Calculated properties

At the r2SCAN+rVV10 level, Rh3SBr7 (space group P3m1) shows a mean net atomic charge of Rh from Bader analysis of 0.68 e, a mean net atomic charge of S from Bader analysis of -0.21 e and a mean net atomic charge of Br from Bader analysis of -0.26 e. At the DFT-r2SCAN level, CaPdZn2Si (space group Imm2) shows a bulk modulus B_0 of 83 GPa.